Q: What does HSE06 give for the (110) surface of Sc5ZrIn4 intermetallic in P4/mmm, #123 (9.3 Å film)?
A: The work function is 3.70 eV.

Task: estimate the SOGGA result for Si on the Ga site (Si_{Ga}) in a sheet of InGaSSe (1 in 9) (remark: doubtful).
Answer: work function 4.25 eV

Q: What does r2SCAN+SOC give for the (100) surface of Nb6VPt intermetallic in I4/mmm, #139 (9.1 Å film)?
A: The work function is 4.42 eV.

Q: What does mBEEF give for the (100) surface of Pd8AuZn2 intermetallic in C2/m, #12 (13.1 Å film)?
A: The work function is 4.75 eV.

Q: What does PBEsol give for the (110) surface of NiAgAl2 intermetallic in P4/mmm, #123 (12.3 Å film)?
A: The work function is 4.64 eV.

Q: What does PBEsol give for L12 YPd3 (111) in Pm-3m, #221 (7.0 Å film)?
A: The work function is 4.20 eV.

Task: estimate the AM05 result for a (010) film of Mg2ZnSi (about 8 Å thick (on the ordered crystal's own axes)).
Answer: work function 3.68 eV

Task: estimate the TM result for the (100) surface of LaRhPdP2 (lanthanum rhodium palladium phosphide) in P4/nmm, #129 (8.4 Å film).
Answer: work function 4.01 eV

Q: What does r²SCAN give for the (110) surface of CaLaPdAu intermetallic in F-43m, #216 (10.2 Å film)?
A: The work function is 2.71 eV.

Task: estimate the PBEsol result for the (100) surface of Ti2Co2Al intermetallic in P4/mbm, #127 (13.5 Å film).
Answer: work function 3.78 eV

Q: What does PBEsol give for the (110) surface of MoCu5 in P4/mmm (3.6 Å film)?
A: The work function is 4.66 eV.

Task: estimate the PBEsol result for the (100) surface of SnGeSSe in Pmmn (6.0 Å film) (remark: doubtful).
Answer: work function 4.26 eV

Task: estimate the PBEsol result for the (11-20) surface of Hf2TiNbN4 (hafnium titanium niobium nitride) in R3m, #160 (7.8 Å film).
Answer: work function 3.52 eV

Task: estimate the r²SCAN result for the (11-20) surface of MgLaSc2Pd4 intermetallic in R-3m, #166 (9.1 Å film).
Answer: work function 3.55 eV

Q: What does PBEsol give for the (100) surface of RhCu5 intermetallic in Cmmm, #65 (3.7 Å film)?
A: The work function is 4.94 eV.

Task: estimate the r2SCAN+D3(BJ) result for the (001) surface of UWC2 (uranium tungsten carbide) in Pnma, #62 (11.0 Å film).
Answer: work function 4.88 eV